| crystal | case | functional | remark | passivation reaction energy (negative = exothermic) with H2 and F2 molecules as reservoirs, EF at mid-gap of Si [eV] | passivation reaction energy (negative if exothermic) from HF (Fermi level at mid-gap of Si) [eV] |
|---|---|---|---|---|---|
| regular Si-Si bond with added H and F near the interface of nitrided SiO2 on Si(001) | at a depth of 1.2 Å in the Si from interface 1 | HISS | one site in one model; not checked against measurements | -4.15 | -1.11 |